Computed values

crystal	theory	remark	harmonic free energy of adsorption at 10 Pa (200 °C) [eV]	harmonic free energy of adsorption at 10 Pa (300 °C) [eV]	harmonic free energy of adsorption at 10 Pa (400 °C) [eV]
MoO₂Br on Mo(110)	optB88-vdW//rev-vdW-DF2	the same calculation in rev-vdW-DF2 missed its lab check on binding energies; some starts fell apart, so it may be short-lived	-4.11	-3.81	-3.51
WO₂I on Si-terminated tetragonal WSi₂(112)	RPBE//rev-vdW-DF2	the same calculation in rev-vdW-DF2 missed its lab check on binding energies	-2.16	-1.85	-1.54
adsorbed BH₂N(C(CH₃)(NCH₃))(CH₃) on the (111) surface of rhodium	r²SCAN+rVV10//rev-vdW-DF2	the same calculation in rev-vdW-DF2 missed its lab check on binding energies; the slab's lower magnetic state isn't used	-1.94	-1.62	-1.31
IrO₃ on Ir(211)	r²SCAN+rVV10//rev-vdW-DF2	the same calculation in rev-vdW-DF2 missed its lab check on binding energies	-3.68	-3.39	-3.11
Co(CH2CHCH2)(CO)3 adsorbed on Co(0001)	r²SCAN+rVV10//rev-vdW-DF2	the same calculation in rev-vdW-DF2 missed its lab check on binding energies; its magnetic state may differ from rev-vdW-DF2's	-1.38	-1.08	-0.78
Ru(EtCp)2 adsorbed on Al-terminated RuAl(100)	optB88-vdW//rev-vdW-DF2	the same calculation in rev-vdW-DF2 missed its lab check on binding energies	0.47	0.74	1.01
MoF₄* on the Mo/N-terminated β-Mo₂N(001) surface	rev-vdW-DF2	this method missed its lab check on binding energies	-3.74	-3.41	-3.09
I2 on Si-terminated tetragonal MoSi₂(112)	optB88-vdW//rev-vdW-DF2	the same calculation in rev-vdW-DF2 missed its lab check on binding energies	-0.14	0.09	0.32
CH₃C(CH₂)OH on Cu(111)	r²SCAN+rVV10//rev-vdW-DF2	the same calculation in rev-vdW-DF2 missed its lab check on binding energies	0.38	0.61	0.85
HCN adspecies on the Si termination of Mo₅Si₃(110)	RPBE//rev-vdW-DF2	the same calculation in rev-vdW-DF2 missed its lab check on binding energies	0.37	0.63	0.88
C₂H₂ adsorbate on the Si termination of TiSi(210) (axis convention b < c < a)	RPBE//rev-vdW-DF2	the same calculation in rev-vdW-DF2 missed its lab check on binding energies	-0.51	-0.25	0.01
N₂ adsorbed on the ScSi (010) face terminated by scandium and silicon (c axis shortest, b axis longest)	rev-vdW-DF2	this method missed its lab check on binding energies	0.38	0.61	0.84